Computed values

r2SCAN meta-GGA run on Sc2Pt3Si2 in Pbam, #55, wavelength: 633, thickness: 10 finished: minimum plasma energy over polarizations = 1.23 eV, reflectivity at 633 nm = 52 %, −ε′/ε″ (633 nm) = 0.00, L* value = 77, CIE a* = 0.00, b* value = 5